First-principles data

MgSc2N (No. 166) / MACE-MPA-0 (machine-learned potential) / formation energy from the elements -1.0 eV per atom